Calculated properties

| compound | symmetry | functional | valence spin splitting [meV] | conduction spin splitting [meV] |
|---|---|---|---|---|
| KSb₄F₁₃ | #82 | r2SCAN+SOC | 0.00 | 0.00 |